[PET-OMat-S (machine-learned potential)] Ba8Mg [I4/mmm]: cell volume per atom = 57.8 Å³/atom
[DFT-r2SCAN] NiRu7Si12 [C222]: cell volume per atom = 13.6 Å³/atom
[DFT-r2SCAN] As2Ba2Mn2N [C2/m]: cell volume per atom = 20.8 Å³/atom
[EAM (force field)] Ag7Al3 [Pmm2]: cell volume per atom = 16.9 Å³/atom